First-principles data

Crystal	System	Method	Remark	Result
MgCl2(10-14)	ligand transfer Cl* + HCOOH → HCOO* + HCl, which hands HCOO to a top Mg atom (originally bonded to 5 Cl), simulation cell with a 1.56 nm² cross-section parallel to the surface	r2SCAN+rVV10	-	oxygen-magnesium distance in the transition-state geometry, for the bond that forms 1.99 Å; hydrogen-chlorine distance in the transition-state geometry, for the bond that forms 1.31 Å; r(H-O) at the TS, bond broken 1.84 Å; r(Cl-Mg) at the TS, bond broken 2.74 Å; lower bound on the magnitude of the transition-state imaginary frequency 100 cm^-1
MgF2(110)	ligand transfer F* + Hhfac → hfac* + HF, which hands hfac to a top Mg atom (originally bonded to 5 F), 1.58 nm² cell	r2SCAN+rVV10	the saddle covers only part of the step	oxygen-magnesium distance in the transition-state geometry, for the bond that forms 2.35 Å; hydrogen-fluorine distance in the transition-state geometry, for the bond that forms 1.51 Å; r(H-O) at the TS, bond broken 1.02 Å; F–Mg distance at the saddle point, shorter of two bonds broken by the reaction 1.98 Å; F-Mg distance at the transition state, a bond that the reaction breaks, longer of two 1.99 Å; lower bound on the magnitude of the transition-state imaginary frequency 35 cm^-1